- Ca₂Pd₄Ge₃(150) [Cmce]: DFT (r2SCAN) work function 3.64 eV